First-principles data

scalar-relativistic PBE0 gives an isolated system of one neutral calcium atom and one neutral cobalt atom (lowest state found, head-on (180° c.m. scattering), c.m. energies) (remark: not checked against measurements) a classical turning point at 1 eV of 1.759 Å, a classical turning point at 3 eV of 1.562 Å, a classical turning point at 10 eV of 1.332 Å, a classical turning point at 30 eV of 1.131 Å, a classical turning point at 100 eV of 0.893 Å and a classical turning point at 300 eV of 0.693 Å.